Calculations on RbBC7 in Amm2 with PET-OMAD-S (machine-learned potential) yield a bulk elastic modulus of 98 GPa.

Calculations on tetragonal ordered ZnS0.6Se0.4 in I-4m2 with DFT (PBEsol) yield a bulk elastic modulus of 73 GPa.